Calculated properties

Task: estimate the HSE06 result for an In atom (bonded to 5 O at 2.08 to 2.33 Å; 3.6 Å into the amorphous InGaZnO4 from the interface) in a stack of a-SiO₂-coated a-InGaZnO₄ (model structure 2) (remark: one small model of the interface).
Answer: intrinsic-atomic-orbital (IAO) charge of In (ground state) 1.21 e

Task: estimate the HSE06 result for an In atom (bonded to 6 O at 2.13 to 2.22 Å; 6.2 Å into the bixbyite In2O3 from the interface) in a stack of a-Al₂O₃/bixbyite In₂O₃(001) (remark: one small model of the interface).
Answer: intrinsic-atomic-orbital (IAO) charge of In (ground state) 1.22 e